MnFe5 [C2/m, #12]
functional: PBEsol
energy of formation: 0.04 eV per atom

(110) W surface, 13.4 Å thin film
functional: PBEsol
mean distance to the nearest neighbour: 2.688 Å
distance between the film's outermost nuclei: 11.01 Å
shortest distance between two atoms: 2.665 Å

HfNbSnS6 [P3m1, #156], Cl incorporated on the S sublattice (Cl(S)) (site 5 of 6), 1 out of 24
functional: PBE+D3(BJ)
lattice constant a: 3.563 Å
lattice constant c: 17.32 Å
mean distance from the doped site to its 3 nearest neighbours: 2.711 Å
change in volume per atom: 1.658 %

(10-11) C surface [R-3, #148], H-terminated 7.1 Å slab
functional: PBEsol
ionization potential: 4.12 eV